First-principles data

When the As(N) defect in Hf3ZrCN3 (space group Pm-3m, #221) (1 out of 12) is calculated with MACE-MPA-0 (machine-learned potential), the ΔE_sub is 4.7 eV.
We ran HSE06 hybrid DFT on the Bi(Mg) defect in MgIn2SnAs4 (space group I-42m, #121) (1 out of 5) and found that its ΔE_sub is 2.9 eV.
When In substituting for Au in Pt2Au2Cu3 (space group P-1) (1 in 8) is calculated with HSE06 hybrid DFT, the ΔE_sub is -0.8 eV.
We ran r2SCAN+D3(BJ)-ATM on Rh substituting for Si in cubic CaSiO3 perovskite (space group Pm-3m) (1 in 8) and found that its ΔE_sub is 8.0 eV.
We ran DFT-LDA on the Ga(Sn) defect (site 2 of 2) in Sn3Si5 (space group P-4m2, #115) (1 out of 12) (remark: doubtful: it includes the strain energy of another functional's geometry) and found that its ΔE_sub is 0.0 eV.
When Cu substituting for Co (next to 4 Al, 4 Co and 4 Ta) in Ta2Co3Al3 (space group P-4m2) (1 in 12) is calculated with PET-OMat-S (machine-learned potential), the ΔE_sub is 0.4 eV.
When the La(Sr) defect (site 1 of 2) in Sr2IrZn (space group R3m, #160) (1 out of 14) is calculated with GAM (remark: doubtful: it includes the strain energy of another functional's geometry), the ΔE_sub is -0.6 eV.
When the O(F) defect (7-fold site) in SrAg6F8 (space group R-3, #148) (1 out of 24) is calculated with DFT-LDA (remark: doubtful: it includes the strain energy of another functional's geometry), the ΔE_sub is 1.9 eV.
When the Se(Cl) defect in Y2H2ClI3 (space group P3m1, #156) (1 out of 4) is calculated with rVV10, the ΔE_sub is 2.9 eV.
We ran DFT (PBEsol) on the Zn(Cu) defect (site 2 of 2) in BaSrCu (space group P1, #1) (1 out of 12) and found that its ΔE_sub is -0.2 eV.
We ran MACE-MPA-0 (machine-learned potential) on N substituting for S (site 1 of 4) in WMo2SnS8 (space group P-6m2) (1 in 24) (remark: doubtful: it includes the strain energy of another functional's geometry) and found that its ΔE_sub is 2.4 eV.
When the As(N) defect in MgZr3N (space group Pmmm, #47) (1 out of 6) is calculated with r2SCAN meta-GGA, the ΔE_sub is 3.6 eV.
When S substituting for C in Nb2GaC MAX phase (space group P63/mmc) (1 in 8) is calculated with DFT (PBEsol) (remark: doubtful), the ΔE_sub is 1.2 eV.
When the Pt(Cu) defect in kusachiite (Bi2CuO4) (1 out of 4) is calculated with SevenNet-l3i5 (machine-learned potential) (remark: not the ground state), the ΔE_sub is 0.4 eV.
When Hf substituting for Bi in BiBO3 (space group P21/c) (1 in 8) is calculated with DFT (PBEsol) (remark: doubtful: two programs disagree under PBEsol), the ΔE_sub is -4.4 eV.
We ran r2SCAN meta-GGA on the Os(Fe) defect (next to 7 Fe, 3 Ni and 4 P) in Fe2NiP (space group P1, #1) (1 out of 16) and found that its ΔE_sub is 0.5 eV.
When the Sn(Bi) defect in LaCu2BiO2Te2 (space group P4mm, #99) (1 out of 4) is calculated with r2SCAN+rVV10, the ΔE_sub is -0.3 eV.
When the Cl(O) defect (4-fold site) in TiTa3O6 (space group R-3, #148) (1 out of 24) is calculated with SevenNet-0 (machine-learned potential), the ΔE_sub is 3.3 eV.
We ran TM on the Pd(Ni) defect (5-fold site) in TiNi2Si3 (space group I4/mmm, #139) (1 out of 16) (remark: doubtful: it includes the strain energy of another functional's geometry) and found that its ΔE_sub is 1.1 eV.
We ran r2SCAN+rVV10+SOC on the Pt(Ta) defect (site 1 of 2) in 4Hb-TaS2 (space group P63/mmc, #194) (1 out of 12) (remark: doubtful: it includes the strain energy of another functional's geometry) and found that its ΔE_sub is 3.0 eV.
When the Sn(In) defect (site 2 of 6) in In6NP3As2 (space group Pm, #6) (1 out of 12) is calculated with SCAN+rVV10 (remark: doubtful: it includes the strain energy of another functional's geometry), the ΔE_sub is 0.5 eV.
We ran MACE-MPA-0 (machine-learned potential) on the Cu(Ir) defect in rutile IrO2 (1 out of 16) and found that its ΔE_sub is 0.8 eV.
We ran HSE06 hybrid DFT on Se substituting for P in Sc6P2Te3S (space group P-1) (1 in 6) and found that its ΔE_sub is 0.1 eV.
We ran MACE-MPA-0 (machine-learned potential) on Ge substituting for Al in Au8Ag3Al2 (space group Cmmm) (1 in 4) (remark: doubtful: it relaxed to a cell whose proportions differ from the given one's by over 8%) and found that its ΔE_sub is 1.2 eV.
We ran PET-OMAD-S (machine-learned potential) on the P(B) defect in Mg2B (space group C2/m, #12) (1 out of 18) and found that its ΔE_sub is 0.2 eV.
We ran DFT-LDA on the Al(Si) defect (site 12 of 14) in GeSi7 (space group R3m, #160) (1 out of 42) (remark: doubtful: it includes the strain energy of another functional's geometry) and found that its ΔE_sub is 0.8 eV.
We ran SevenNet-0 (machine-learned potential) on the Cd(Mg) defect in MgTiGa2 (space group P4/mmm, #123) (1 out of 8) (remark: doubtful: it relaxed to a cell whose proportions differ from the given one's by over 8%) and found that its ΔE_sub is 0.2 eV.
When Ru substituting for Pd in L12 PdCu3 (space group Pm-3m) (1 in 8) is calculated with PET-OMat-S (machine-learned potential), the ΔE_sub is 1.7 eV.
When the Cu(Ag) defect in AgBiF5 (space group C2/c, #15) (1 out of 4) is calculated with WC (remark: doubtful: it includes the strain energy of another functional's geometry), the ΔE_sub is -0.9 eV.
We ran r2SCAN meta-GGA on the Cd(Zn) defect in Zr3IrRhAuZn3 (space group P3, #143) (1 out of 9) and found that its ΔE_sub is 0.5 eV.
We ran DFT (PBEsol) on Ta substituting for Ca in CaRh2 (space group Fd-3m) (1 in 8) (remark: doubtful) and found that its ΔE_sub is 0.6 eV.
When I substituting for Te (next to 3 Ca and 3 Sr) in SrCa2Te3 (space group P-3m1) (1 in 12) is calculated with r2SCAN+D3(BJ) (remark: doubtful: it includes the strain energy of another functional's geometry), the ΔE_sub is 0.8 eV.